Computed values

RPBE ΔSCF on r2SCAN+rVV10 geometries run on clean Co(0001), surface Co atom (bonded to 9 Co, and to Si of the adsorbate; level with the adsorbate-free surface's top heavy atom) beside the adsorbed product of the step SiCl4 → SiCl3* + Cl*, coverage 1.19 per nm² (remark: its lab check passed, but had no case like this; its calibration, in a metal, may not carry over; the product may have lower forms; about the mean of a spin-split line) finished: core-level Co 2p3/2 binding energy (from the Fermi level, calibrated to one measured line) = 778.34 eV